Computed values

- unsupported (011) nanosheet comprising 8 cationic layers of m-HfO₂ (P21/c), double-sided H₂O adsorption, 5 per side per 37 Å² cell: PBEsol on r2SCAN+rVV10 geometries (remark: not checked against measurements; some molecules are loosely bound and turn easily; sensitive to the arrangement of H) absolute vacuum-level difference between the two surfaces 0.02 eV
- unsupported (100) nanosheet comprising 6 cationic layers of m-Hf₀.₅Zr₀.₅O₂ (P21/c), Hf and Zr alternating plane by plane, 2 surface O swapped one-for-one for NH on each side of a cell of area 27 Å²: HSE06 on r2SCAN+rVV10 geometries (remark: not checked against measurements; sensitive to the arrangement of H) absolute vacuum-level difference between the two surfaces 0.00 eV, IP − IP_bare (each from the bulk valence band edge and averaged over both faces) -1.76 eV
- unsupported (111) nanosheet comprising 5 cationic layers of m-ZrO₂ (P21/c), double-sided HF adsorption, 4 per side per 49 Å² cell: PBEsol on r2SCAN+rVV10 geometries (remark: not checked against measurements; sensitive to the arrangement of H) absolute vacuum-level difference between the two surfaces 0.00 eV